antipolar Pbca polymorph of Hf$_{0.5}$Zr$_{0.5}$O$_2$ co-substituted with yttrium (6.25% of metal sites) and cerium (3.12% of metal sites) and compensated by oxygen vacancies (1.56% of oxygen sites), stress-free, one quasi-random Zr15Hf14Y2CeO63 cell | HSE06 on r2SCAN+rVV10 geometries (remark: not checked against measurements) | calculated band gap (counting any defect levels): 3.60 eV
Al,Ta:HfO$_2$, orthorhombic Pbcn, 6.25% Al + 6.25% Ta on cation sites, stress-free, one quasi-random Hf28Al2Ta2O64 cell | DFT-LDA (remark: not checked against measurements) | calculated band gap (counting any defect levels): 4.12 eV
rock salt AlN with Cr on 4.17% of the cation sites, stress-free, one quasi-random Al46Cr2N48 cell | DFT (r2SCAN) (remark: the same calculation in HSE06 missed its lab check) | calculated band gap (counting any defect levels): 3.29 eV
Al-doped polar orthorhombic ZrO$_2$ (Pca2₁) with Al on 6.25% of cation sites and charge-compensating vacancies on 1.56% of O sites, (001) film at -1% biaxial strain, one quasi-random Zr30Al2O63 cell, lowest unconstrained path found for polarization reversal in 32 formula units | HSE06 on r2SCAN+rVV10 geometries | calculated band gap (at the transition state): 5.21 eV
Hf$_{0.5}$Zr$_{0.5}$O$_2$:(Ga,Ta) in the polar Pca2₁ phase, on 3.12% and 3.12% of cation sites respectively, stress-free, one quasi-random Hf15Zr15GaTaO64 cell | HSE06 on r2SCAN+rVV10 geometries (remark: not checked against measurements) | calculated band gap (counting any defect levels): 5.31 eV
wurtzite AlN alloyed with Lu at 16.7% of the cation sites, (0001) film at -1% biaxial strain, one quasi-random Al40Lu8N48 cell | DFT-LDA (remark: the same calculation in HSE06 missed its lab check) | calculated band gap (counting any defect levels): 3.81 eV
180° ferroelectric domain wall parallel to (100) in the polar orthorhombic (Pca2_1) phase of Hf$_{0.5}$Zr$_{0.5}$O$_2$, with the tetragonal pattern kept and the polar layers in register, cations ordered in planes that alternate along c, at -2% biaxial strain across the polar axis | r2SCAN+rVV10 (remark: not checked against measurements) | calculated band gap (of a single domain, on the supercell's k-mesh): 4.53 eV | calculated band gap (with the walls, on the supercell's k-mesh): 4.19 eV | VBM shift relative to a single domain: 0.17 eV | conduction band offset relative to a single domain: -0.16 eV
rocksalt MgO with 2 Mg replaced by Be in a supercell of 16 formula units, one quasi-random cell, (001) film at 0% biaxial strain, space group Cm | DD-PBE0 on r2SCAN+rVV10 geometries (remark: not checked against measurements) | calculated band gap: 7.84 eV
HfO$_2$:(Lu,Ta) in the polar Pca2₁ phase, on 12.5% and 12.5% of cation sites respectively, stress-free, one quasi-random Hf24Lu4Ta4O64 cell, uniform polarization reversal through the tetragonal structure | HSE06 on r2SCAN+rVV10 geometries | calculated band gap (at the transition state): 5.44 eV
wurtzite Al$_{0.75}$Sc$_{0.25}$N alloyed with B at 12.5% of the cation sites, stress-free, one quasi-random Al30Sc12B6N48 cell | hybrid DFT (HSE06) (remark: this method missed its lab check) | calculated band gap (counting any defect levels): 3.30 eV
zinc blende AlN doped with 29.2% Sc on the cation sites, stress-free, one quasi-random Al34Sc14N48 cell | HSE06 on r2SCAN+rVV10 geometries (remark: this method missed its lab check) | calculated band gap (counting any defect levels): 4.11 eV
Gd+Ta co-substituted ZrO$_2$ with the tetragonal P42/nmc structure (cation-site fractions: 6.25% Gd, 6.25% Ta), stress-free, one quasi-random Zr28Gd2Ta2O64 cell | hybrid DFT (HSE06) (remark: not checked against measurements; 4f levels left out) | calculated band gap (counting any defect levels): 5.63 eV
wz-GaN, (0001) film at -1% biaxial strain | G0W0@r2SCAN on r2SCAN+rVV10 geometries (remark: the same calculation in HSE06 missed its lab check) | calculated band gap: 3.67 eV
a 4-layer stack of MoSe2 in AbA BcB AbA BcB stacking, sites lettered from the bottom, anions in capitals | DFT-LDA (remark: not checked against measurements) | calculated band gap: 0.86 eV
wurtzite GaN with Y on 33.3% of the cation sites, (0001) film at +3% biaxial strain, one quasi-random Ga32Y16N48 cell, lowest unconstrained path found for polarization reversal in 48 formula units | HSE06 on r2SCAN+rVV10 geometries | calculated band gap (at the transition state): 2.44 eV
rhombohedral-stacked MoS$_2$ bilayer in the AbA BcB configuration, under a vertical pressure of 1 GPa, sites lettered from the bottom, anions in capitals | HSE06 on r2SCAN+rVV10 geometries (remark: not checked against measurements) | calculated band gap: 1.61 eV
monoclinic HfO$_2$, space group P21/c, doped with erbium (6.25% of cation sites) and containing 1.56% compensating oxygen vacancies, clamped to the polar phase's (001) plane at 0% biaxial strain, in its own lowest orientation, one quasi-random Hf30Er2O63 cell | DFT-LDA (remark: not checked against measurements; 4f levels left out) | calculated band gap (counting any defect levels): 3.72 eV
wurtzite Al$_{0.75}$Sc$_{0.25}$N alloyed with Ga at 50% of the cation sites, stress-free, one quasi-random Ga24Sc12Al12N48 cell | HSE06 on r2SCAN+rVV10 geometries (remark: this method missed its lab check) | calculated band gap (counting any defect levels): 4.11 eV
C$_3$Sc$_4$ (space group I$\bar{4}$3d, No. 220) | optB88-vdW//rev-vdW-DF2 (remark: on a k-mesh that can miss the band edges) | calculated band gap: 0.30 eV
a (110) superlattice of rock-salt MgO and CaO, 3 and 1 cation planes in turn, stress-free, space group Pmmm | DD-PBE0 on r2SCAN+rVV10 geometries (remark: not checked against measurements) | calculated band gap: 6.98 eV
polar orthorhombic (Pca21) ZrO2 with Ce on 9.38% of the cation sites, stress-free, one quasi-random Zr29Ce3O64 cell | HSE06 on r2SCAN+rVV10 geometries (remark: not checked against measurements) | calculated band gap (counting any defect levels): 3.94 eV
magnesium and tin co-doped AlN, hexagonal BN-like polymorph with planarity enforced, 4.17% and 4.17% of cation sites respectively, stress-free, one quasi-random Al44Mg2Sn2N48 cell | HSE06 on r2SCAN+rVV10 geometries (remark: this method missed its lab check) | calculated band gap (counting any defect levels): 4.04 eV
La:ZrO$_2$ (polar Pca2_1, 12.5% cation substitution, adjacent cation planes ⊥ a filled in sequence, compensating vacancies on 3.12% of O sites), stress-free, Zr28La4O62 cell | DFT (PBEsol) (remark: not checked against measurements; a more distorted form of the stress-free polar phase is lower) | calculated band gap (counting any defect levels): 3.63 eV
wurtzite Al$_{0.75}$Sc$_{0.25}$N alloyed with La at 16.7% of the cation sites, (0001) film at -1% biaxial strain, one quasi-random Al28Sc12La8N48 cell | r2SCAN+rVV10 (remark: the same calculation in HSE06 missed its lab check) | calculated band gap (counting any defect levels): 2.50 eV